Computed values

H_i in amorphous InGaZnO4 generated with a cooling rate of 270 K/ps, 168-atom sample no. 8 by HISS (remark: a learned potential made the glass; the activation energy is too high, to judge by measurements) → migration energy for long-range transport measured from the global-minimum site, charge state +1 1.06 eV